DFT results

Crystal, Space group, Method, Result
TiPdPt14, P4/mmm, r²SCAN, average atomic basin volume of titanium from Bader analysis 8.6 Å3; average atomic basin volume of palladium from Bader analysis 13.3 Å3; average atomic basin volume of platinum from Bader analysis 15.8 Å3
Ti5AuSb3, P63/mcm, r²SCAN, average atomic basin volume of titanium from Bader analysis 11.9 Å3; average atomic basin volume of gold from Bader analysis 21.8 Å3; average atomic basin volume of antimony from Bader analysis 27.9 Å3
gray As, R-3m, r2SCAN+rVV10, average atomic basin volume of arsenic from Bader analysis 21.9 Å3
NaS3, P21/c, r²SCAN, average atomic basin volume of sodium from Bader analysis 9.8 Å3; average atomic basin volume of sulfur from Bader analysis 29.2 Å3
ZrFe2BC, Cmcm, r²SCAN, average atomic basin volume of zirconium from Bader analysis 11.9 Å3; average atomic basin volume of iron from Bader analysis 10.4 Å3; average atomic basin volume of boron from Bader analysis 10.6 Å3; average atomic basin volume of carbon from Bader analysis 11.6 Å3
Fe3Co, Cmmm, r²SCAN, average atomic basin volume of iron from Bader analysis 11.3 Å3; average atomic basin volume of cobalt from Bader analysis 11.9 Å3
Ti4Sb2P, Pbam, r²SCAN, average atomic basin volume of titanium from Bader analysis 12.2 Å3; average atomic basin volume of antimony from Bader analysis 30.7 Å3; average atomic basin volume of phosphorus from Bader analysis 23.2 Å3
C17H9Cl2NO3Zn, P-1, r2SCAN+rVV10, average atomic basin volume of nitrogen from Bader analysis 13.3 Å3; average atomic basin volume of hydrogen from Bader analysis 6.2 Å3; average atomic basin volume of zinc from Bader analysis 11.1 Å3; average atomic basin volume of carbon from Bader analysis 9.3 Å3; average atomic basin volume of oxygen from Bader analysis 15.2 Å3; average atomic basin volume of chlorine from Bader analysis 33.2 Å3